Computed values

According to LAK, BaCaH4Ge2O8 in #82 (remark: doubtful: it includes the strain energy of another functional's geometry) has an energy of mixing from BaH2GeO4 and CaH2GeO4 in the I-42d structure of 28.50 meV/atom.